Computed values

Q: What does GW (G0W0@PBE) give for the (110) surface of Li2O (Fm-3m) (8.1 Å film) (remark: doubtful)?
A: The computed energy gap is 5.87 eV.
When bulk Li2O (Fm-3m) is measured, the band gap is 8.0 eV (single crystal).

Q: What does vdW-DF3-opt1 give for the neutral point defect Si_C (site 3 of 3) in Mo4C3Si (Pmm2) (32-atom cell, from the pure elements) (remark: doubtful: it includes the strain energy of another functional's geometry)?
A: The ΔE_f is 0.42 eV.